Within r2SCAN meta-GGA, the 11 O atoms (those within 4 Å of the defect) at an O vacancy holding one H (charge -1; as H on metal; the missing O was bonded to 2 Ga and 2 Zn; nearest metals Ga at 1.6 Å, Ga at 2.1 Å, Zn at 2.4 Å, Zn at 3.3 Å and Zn at 3.4 Å) in amorphous GaZnO_x (Ga/Zn = 2/1) (remark: not checked against measurements; a learned potential made the glass; metals trap two of the electrons; includes a lasting rearrangement of the glass; without the cell's charged background, about 0.2 eV higher per unit of positive charge) is found to have a mean initial-state O 1s binding-energy shift (relative to the same atoms without the defect) of -0.03 eV.

Within r2SCAN meta-GGA, the 14 non-hydroxyl O atoms (those within 4 Å of the defect) at interstitial H (charge -1; as a hydroxyl; nearest metals Ga at 2.3 Å, Zn at 2.6 Å, In at 2.7 Å, Ga at 2.7 Å and Ga at 3.0 Å) in non-crystalline In–Ga–Zn oxide with [In]:[Ga]:[Zn] = 3:2:1 (remark: not checked against measurements; a learned potential made the glass; it may ionize in a larger cell; metals trap two of the electrons, and in HSE06 such forms are almost never as stable as charge +1; without the cell's charged background, about 0.2 eV higher per unit of positive charge) is found to have a mean initial-state O 1s binding-energy shift (relative to the same atoms without the defect) of 0.00 eV.

The 12 O atoms (those within 4 Å of the defect) at an O vacancy (charge +2; the missing O was bonded to 3 In; nearest metals In at 2.3 Å, In at 2.7 Å, In at 2.8 Å, Zn at 2.9 Å and Zn at 3.0 Å) in amorphous In-Zn oxide (In:Zn = 2:1) was studied in r2SCAN meta-GGA (remark: not checked against measurements; a learned potential made the glass; includes a lasting rearrangement of the glass; without the cell's charged background, about 0.2 eV higher per unit of positive charge), where its mean initial-state O 1s binding-energy shift (relative to the same atoms without the defect) equals 0.28 eV.

Within r2SCAN meta-GGA, the 11 O atoms (those within 4 Å of the defect) at interstitial H (charge -1; as H on metal; nearest metals In at 1.8 Å, In at 2.1 Å, Ga at 2.7 Å, In at 3.2 Å and Ga at 3.4 Å) in amorphous InGaO_x (In/Ga = 1/1) (remark: not checked against measurements; a learned potential made the glass; usually not the lowest form at this charge; includes a lasting rearrangement of the glass; without the cell's charged background, about 0.2 eV higher per unit of positive charge) is found to have a mean initial-state O 1s binding-energy shift (relative to the same atoms without the defect) of 0.14 eV.